Simulation summary

[r2SCAN meta-GGA] ordered Cd0.125Hg0.25Zn0.625S [P3m1], Se(S) defect (site 5 of 8), substitution level 1/24: lattice parameter a = 3.929 angstrom, unit-cell parameter c = 26.21 angstrom, ⟨d_NN⟩ (dopant site, 4-fold coordination) = 2.466 angstrom, relative change in mean atomic volume = 0.578 %
[r2SCAN+D3(BJ)] As1 Au1 S4 [P-1]: lattice parameter a = 5.782 angstrom, b-axis length = 7.122 angstrom, unit-cell parameter c = 8.027 angstrom